Calculated properties

According to ωB97M-V//ωB97X-D3(BJ), gaseous GeCl2(acac) (name: (acetylacetonato)dichlorogermanium) (remark: not checked against measurements) has an adiabatic electron affinity (AEA) for forming the rearranged anion of 3.36 eV. At the CCSD(T)//ωB97X-D3(BJ) level, gaseous TeMe(NHMe) (name: methyl(methylamido)tellurium) (remark: not checked against measurements; the ion is at best metastable) shows an adiabatic EA of 0.00 eV and an anion vertical detachment energy of 1.09 eV. At the r2SCAN-D4//ωB97X-D3(BJ) level, gaseous pyridazine (remark: this method's mean absolute error is over its lab check's limit; more diffuse functions might bind the anion more; the ion is at best metastable; a dipole-bound anion wouldn't show in this basis) shows an adiabatic EA of 0.08 eV. According to PBE0-D3(BJ)//ωB97X-D3(BJ), gaseous CHF2O (name: difluoromethoxy radical) (remark: this method's mean absolute error is over its lab check's limit) has an adiabatic EA of 3.54 eV. At the PBE0-D3(BJ)//ωB97X-D3(BJ) level, gaseous WSF (name: fluorosulfidotungsten) (remark: not checked against measurements; a ground state's spin is unsure) shows an adiabatic EA of 1.78 eV and an anion vertical detachment energy of 1.88 eV. According to PBE0-D3(BJ)//ωB97X-D3(BJ), gaseous Ru(MeCp)H (name: hydrido(methylcyclopentadienyl)ruthenium) (remark: not checked against measurements; a ground state's spin is unsure) has an adiabatic EA of 0.51 eV and an anion vertical detachment energy of 0.74 eV. At the CCSD(T)//ωB97X-D3(BJ) level, gaseous AlEtCl2 (name: dichloro(ethyl)aluminium) (remark: not checked against measurements) shows an adiabatic EA of 0.85 eV and an anion vertical detachment energy of 1.94 eV. According to CCSD(T)//ωB97X-D3(BJ), gaseous SnH3(OH) (name: trihydrido(hydroxo)tin) (remark: not checked against measurements; the ion is at best metastable) has an adiabatic EA of -0.10 eV and an anion vertical detachment energy of 1.25 eV. According to PBE0-D3(BJ)//ωB97X-D3(BJ), gaseous BMe(NEt2) (name: (diethylamido)(methyl)boron) (remark: not checked against measurements; more diffuse functions might bind the anion more; the ion is at best metastable) has an adiabatic EA of -0.25 eV and an anion vertical detachment energy of -0.02 eV. At the PBE0-D3(BJ)//ωB97X-D3(BJ) level, gaseous Mo(Me-amd)2 (name: bis(N,N'-dimethylacetamidinato)molybdenum) (remark: not checked against measurements; the ion is at best metastable) shows an adiabatic electron affinity (AEA) for forming the rearranged anion of -0.69 eV and a vertical detachment energy of the rearranged anion of 1.16 eV. According to CCSD(T)//ωB97X-D3(BJ), gaseous EtCp (name: ethylcyclopentadienyl radical) has an adiabatic EA of 1.73 eV. At the ωB97M-V//ωB97X-D3(BJ) level, gaseous Y(MeCp)3 (name: tris(methylcyclopentadienyl)yttrium) (remark: not checked against measurements; more diffuse functions might bind the anion more) shows an adiabatic EA of 0.19 eV and an anion vertical detachment energy of 0.17 eV.